DFT results

With r²SCAN+U, we obtain for orthorhombic YCrO3 (yttrium orthochromite) [Pnma] (temperature: 600 K) an a-axis lattice thermal conductivity of 4.7 W/(m K), a phonon thermal conductivity along b of 4.6 W/(m K) and a lattice thermal conductivity along the c axis of 4.7 W/(m K).
With r²SCAN+rVV10, we obtain for tetragonal HgTe2Zn [P-4m2] (temperature: 300 K) an a-axis lattice thermal conductivity of 1.7 W/(m K), a phonon thermal conductivity along b of 1.7 W/(m K) and a lattice thermal conductivity along the c axis of 1.1 W/(m K).
With r²SCAN+rVV10, we obtain for Ba2CaIn2P4 [C2/m] (at 600 K) an a-axis lattice thermal conductivity of 0.94 W/(m K), a phonon thermal conductivity along b of 1.7 W/(m K) and a lattice thermal conductivity along the c axis of 0.85 W/(m K).
Calculations on orthorhombic AgBaLaSSe2 [Cmcm] (temperature: 300 K) with r²SCAN+rVV10 yield an a-axis lattice thermal conductivity of 2.7 W/(m K), a phonon thermal conductivity along b of 1.4 W/(m K) and a lattice thermal conductivity along the c axis of 1.9 W/(m K).
Calculations on monoclinic AlTaO4 (aluminum orthotantalate) [P21/c] (temperature: 600 K) with r2SCAN meta-GGA yield an a-axis lattice thermal conductivity of 3.9 W/(m K), a phonon thermal conductivity along b of 3.9 W/(m K) and a lattice thermal conductivity along the c axis of 5.3 W/(m K).
Calculations on trigonal AlBaGeH [P3m1] (temperature: 600 K) with r2SCAN meta-GGA yield an a-axis lattice thermal conductivity of 4.3 W/(m K), a phonon thermal conductivity along b of 4.3 W/(m K) and a lattice thermal conductivity along the c axis of 3.0 W/(m K).
With r2SCAN meta-GGA, we obtain for monoclinic F7LaSi [P21/c] (temperature: 300 K) an a-axis lattice thermal conductivity of 1.6 W/(m K), a phonon thermal conductivity along b of 1.7 W/(m K) and a lattice thermal conductivity along the c axis of 1.8 W/(m K).
With r2SCAN meta-GGA, we obtain for monoclinic O6OsSr2Y [P21/c] (temperature: 300 K) an a-axis lattice thermal conductivity of 3.4 W/(m K), a phonon thermal conductivity along b of 3.3 W/(m K) and a lattice thermal conductivity along the c axis of 3.5 W/(m K).